Simulation summary

DFT (PBEsol) run on IrPd3GeSi3 (R3, No. 146), at a pressure of 4.5 GPa finished: lattice constant a = 6.762 Å, lattice constant c = 8.322 Å, density = 10.10 g/cm³, mean distance to the nearest neighbour = 2.507 Å, mean distance from the Pd site to its 13 nearest neighbours = 2.751 Å
DFT (PBE) run on PtPdNi2Si4 (Pm, No. 6), uniaxially strained by -0.75% along [010] finished: lattice constant a = 5.432 Å, lattice constant b = 3.437 Å, lattice constant c = 5.902 Å, density = 8.006 g/cm³, mean distance to the nearest neighbour = 2.361 Å, shortest distance from Pd to its first shell of neighbours = 2.358 Å
r2SCAN meta-GGA run on In2O3 (R-3, No. 148) finished: lattice constant a = 5.562 Å, lattice constant c = 15.15 Å, density = 6.814 g/cm³, mean distance to the nearest neighbour = 2.124 Å, shortest distance from O to its first shell of neighbours = 2.109 Å, longest distance from O to its first shell of neighbours = 2.342 Å [expt.: In2O3 (phase not stated): density 7.179 g/cm³ (cubic)]
r2SCAN meta-GGA run on Mg14AgSb (P-6m2, No. 187), uniaxially strained by -1% along [0001] finished: lattice constant a = 6.283 Å, lattice constant c = 10.12 Å, density = 2.735 g/cm³, mean distance to the nearest neighbour = 3.074 Å, shortest distance from Ag to its first shell of neighbours = 3.052 Å, longest distance from Ag to its first shell of neighbours = 3.142 Å